Simulation summary

| compound | symmetry | functional | energy of formation [eV per atom] |
|---|---|---|---|
| trigonal Ba2Ag6In | P-3m1 | TM | -0.12 |